Computed values

With HSE06+D3(BJ), we obtain for a sheet of Ca3Cu2O4Br2 (I4/mmm) (1 layer) a DOS within ~0.2 eV of E_F of 0.109 states/eV per atom.